Simulation summary

When MgP2N4 (space group I-4) is calculated with r2SCAN+rVV10, the formation energy per atom is -0.91 eV/atom.
When Ba4In2Te2Se5 (space group P4/mbm) is calculated with r2SCAN+rVV10, the formation energy per atom is -1.72 eV/atom.
When FeCo4Ga (space group P3m1) is calculated with DFT (r2SCAN), the formation energy per atom is -0.14 eV/atom.
When Ni (nickel) is calculated with DFT (r2SCAN), the formation energy per atom is 0.00 eV/atom.
We ran DFT (r2SCAN) on Zr2TiN3 (space group Immm) and found that its formation energy per atom is -1.89 eV/atom.
When Nb3S2 (space group I4/mmm) is calculated with optB86b-vdW, the formation energy per atom is -0.81 eV/atom.
When Sc2PtGe (space group P2_1/m) is calculated with DFT (r2SCAN), the formation energy per atom is -1.14 eV/atom.
We ran r2SCAN+rVV10 on Hg4Se3S (space group P-4m2) and found that its formation energy per atom is -0.22 eV/atom.
We ran r2SCAN+rVV10 on MnGe2Te4 (space group R-3m) and found that its formation energy per atom is -0.21 eV/atom.
We ran DFT (r2SCAN) on PtTh4Te4 (space group P4/mcc) and found that its formation energy per atom is -1.20 eV/atom.
We ran DFT (r2SCAN) on tetragonal Nb4N3 and found that its formation energy per atom is -1.14 eV/atom.
We ran r2SCAN+rVV10 on Cu2CdGeTeS3 (space group Cm) and found that its formation energy per atom is -0.41 eV/atom.
We ran DFT (r2SCAN) on ScZr3N4 (space group Cmmm) and found that its formation energy per atom is -2.02 eV/atom.
When Y3Ag (space group Pnma) is calculated with DFT (r2SCAN), the formation energy per atom is -0.13 eV/atom.
We ran DFT (r2SCAN) on Li2Cu3Zn (space group R-3m) and found that its formation energy per atom is -0.11 eV/atom.
When K2SrAu4 (space group R-3m) is calculated with r2SCAN+rVV10, the formation energy per atom is -0.44 eV/atom.
We ran r2SCAN+U on CrVO3 (space group R3c) and found that its formation energy per atom is -2.44 eV/atom.
We ran HSE06+D3 on Nd2S3 (space group Pnma) and found that its formation energy per atom is -2.44 eV/atom. In the lab, Nd2S3 (Pnma) shows a formation enthalpy of -2.469 eV/atom (orthorhombic, 298 K).
When LiTiPtAl (space group F-43m) is calculated with r2SCAN+rVV10, the formation energy per atom is -0.90 eV/atom.
We ran DFT (r2SCAN) on Na2Mg5InSn2 (space group I4/mmm) and found that its formation energy per atom is -0.20 eV/atom.
When V2CuC (space group P6_3/mmc) is calculated with DFT (r2SCAN), the formation energy per atom is -0.26 eV/atom.
We ran hybrid DFT (HSE06) on stannite copper cadmium germanium selenide and found that its formation energy per atom is -0.47 eV/atom.
We ran DFT (r2SCAN) on NaBiTe2 (space group R-3m) and found that its formation energy per atom is -0.65 eV/atom.
We ran DFT (r2SCAN) on Nb16O (space group P4/mmm) (without spin polarization) and found that its formation energy per atom is -0.24 eV/atom.